Calculated properties

TiCu2P (I41/amd)
functional: DFT (r2SCAN)
superconducting pairing gap: 0.14 meV
relative spread of the superconducting gap: 160 %
London penetration length: 76 nm
ξ: 310 nm
γ (with electron-phonon mass enhancement): 7.3 mJ/(K² mol of formula units)
D(E_F) including both spins: 0.53 per eV per atom

GdNi2B2C (I4/mmm)
functional: DFT (PBEsol)
resistivity at 300 K with current parallel to a: 21 μΩ cm
resistivity ρ_c at T = 300 K: 32 μΩ cm

SrSbF5 (Pbcm)
functional: DFT (r2SCAN)
avg. on-site spring constant k of Sr: 105 N/m
avg. on-site spring constant k of Sb: 316 N/m
avg. on-site spring constant k of F: 98 N/m

Y2Cu2In (P4/mbm)
functional: DFT (r2SCAN)
ρ(300 K): 43.0 μΩ cm

Sn(PF6)F (P1)
functional: r2SCAN and r2SCAN+rVV10
remark: signs depend on the cell's orientation
r11 (ionic): -5.82 pm/V
r31 (ionic): 3.78 pm/V
r13 (ionic): 1.04 pm/V
r53 (ionic): 0.81 pm/V
r51 (ionic): 0.82 pm/V
r33 (ionic): -0.69 pm/V

HgIn4As4Se (R3m), electrons
functional: HSE06 + spin-orbit coupling
maximum S²σ/τ at 900 K for abs(S) ≥ 100 μV/K: 3.2 ×10¹⁰ W/(m K² s)

RbSb2 (C2/m)
functional: HSE06 + spin-orbit coupling
n_i(600 K): 1.5e+16 cm^-3
n_i(900 K): 5e+17 cm^-3

SeS (P1), at 300 K
functional: r2SCAN+rVV10
50% thermal conductivity accumulation frequency at 100 nm grain size: 39 cm^-1
90% thermal conductivity accumulation frequency at 100 nm grain size: 109 cm^-1